Compound; Space group; Method; Mass density [g/cm³]; Energy above the lowest-energy combination of other phases [meV/atom]; Cohesion energy [eV atom⁻¹]
Li3TeF; Pm-3m; r²SCAN; 3.76; 76; 3.49